Simulation summary

Co1 Ni2 Pt1 in P4/mmm, tetragonal / SCAN (remark: doubtful: it includes the strain energy of another functional's geometry) / enthalpy of formation: -0.16 eV atom⁻¹
ordered Sn0.4Ge0.6S0.4Te0.6 in Cm, monoclinic / HSE / enthalpy of formation: -0.16 eV atom⁻¹
CsKPdH2 in R3m / RPA@r2SCAN / enthalpy of formation: -0.26 eV atom⁻¹
H6 Lu1 Rh1 in R-3m, rhombohedral / revTPSS / enthalpy of formation: -0.28 eV atom⁻¹
Cd5 Mg1 S1 Te5 in P3m1, trigonal / GGA-PBEsol / enthalpy of formation: -0.47 eV atom⁻¹
Au2 In1 Pd1 Sb2 in P-4m2, tetragonal / r²SCAN / enthalpy of formation: -0.04 eV atom⁻¹
Mg3HgO4 in Pmmm / LDA / enthalpy of formation: -2.28 eV atom⁻¹
Cu3 Ni1 in Cmmm, orthorhombic / GGA-PBEsol / enthalpy of formation: 0.01 eV atom⁻¹
In4N2PAs in R3m / HSE / enthalpy of formation: 0.11 eV atom⁻¹
Ge1 O4 V1 in I-4, tetragonal / GGA-PBEsol / enthalpy of formation: -1.91 eV atom⁻¹
Cl6 Rb1 Sb1 Zn1 in P312, trigonal / AM05 / enthalpy of formation: -1.17 eV atom⁻¹
ordered Al0.4In0.6P0.8Sb0.2 in R3m, rhombohedral / LDA / enthalpy of formation: -0.28 eV atom⁻¹
Al3 Cu1 Ni2 in Cmmm, orthorhombic / GGA-PBEsol / enthalpy of formation: -0.54 eV atom⁻¹
Au1 Pt1 Ti1 in P4/nmm, tetragonal / r²SCAN / enthalpy of formation: -0.79 eV atom⁻¹
ordered ReS1.5Te0.5 in Pm, monoclinic / optPBE-vdW / enthalpy of formation: -0.32 eV atom⁻¹
Cl4 Fr2 I1 Nb1 Se1 in I4mm, tetragonal / r²SCAN / enthalpy of formation: -1.71 eV atom⁻¹